Simulation summary

the reactant complex of the gas-phase abstraction Rh(Me-amd)(CO)2 + H → Rh(CH3NC(CH2)NCH3)(CO)2 + H2 (doublet; Me-amd: N,N'-dimethylacetamidinate) was studied in ωB97M-V//ωB97X-D3(BJ) (remark: not checked against measurements), where its H(298 K) − ΣH(free reactants, 298 K) equals -108.2 kJ mol⁻¹.